compound & space group & system & method & remark & result & expt. \\
\hline
Ba2RuNbO6 & Fm-3m, no. 225 & - & OFR2 & - & density of states within about 0.4 eV of the Fermi energy 0.318 states/eV per atom; spin polarization ratio near the Fermi energy -57.03 %; maximum atom-resolved spin moment 0.752 Bohr magnetons & - \\
B8 aluminum monophosphide & - & - & PBEsol & - & volume 15.9 A^3/atom & - \\
ordered Cu2Sn0.5Ge0.5STe2 & Pmm2, no. 25 & 1/1 superlattice & r2SCAN+SOC & doubtful: it includes the strain energy of another functional's geometry & ΔH_f -0.20 eV/atom & - \\
CrMoP2 & P-6m2, no. 187 & 2/2 superlattice & PBEsol & - & ΔH_f -0.64 eV/atom & - \\
CuInSeS & Pmm2, no. 25 & 1/1 superlattice & PBEsol & - & ΔH_f -0.46 eV/atom & - \\
TaWRh4Ni2 & Amm2, no. 38 & 1/1 superlattice & HSE06 & - & theoretical band-gap energy 0.00 eV & - \\
Pt2Al3 & P-3m1 & - & EAM (force field) & - & volume 16.4 A^3/atom & - \\
Ba2Au3Al4As & P-4m2, no. 115 & - & HSE06 & - & ΔH_f -0.61 eV/atom & - \\
SbInO3 & R3c & - & PBEsol0 & - & theoretical band-gap energy 4.82 eV & - \\
CoNiGa2 & P4/mmm, no. 123 & 1/1 superlattice & CHGNet 0.3.0 (machine-learned potential) & - & volume 12.2 A^3/atom & - \\
Ba2MoWO8 & P2/c & 2 + 2 superlattice & PET-OMat-S (machine-learned potential) & - & bulk elastic modulus 54 GPa & - \\
PtAuNiGa & P4/nmm, no. 129 & 1/1 superlattice & PBEsol & - & volume 14.1 A^3/atom & - \\
Ta2Nb2C3 & R-3m & 2 + 2 superlattice & PBEsol & - & volume 12.2 A^3/atom & - \\
NiCuSn4 & P4/mmm, no. 123 & - & r2SCAN & - & density of states within about 0.4 eV of the Fermi energy 0.374 states/eV per atom & - \\
Sc3SiS2 & Immm & - & TM & doubtful: it includes the strain energy of another functional's geometry & ΔH_f -1.62 eV/atom & - \\
wurtzite InAs & P63mc & - & MACE-MPA-0+D3(BJ) (machine-learned potential) & - & G_H 22.02 GPa; Young's modulus E in the Hill approximation 58.61 GPa; single-crystal elastic constant C11 87.58 GPa; single-crystal elastic constant C12 50.25 GPa; single-crystal elastic constant C13 32.83 GPa; single-crystal elastic constant C33 112.1 GPa & InAs (F-43m): shear modulus 28 GPa, Young's modulus 74 GPa \\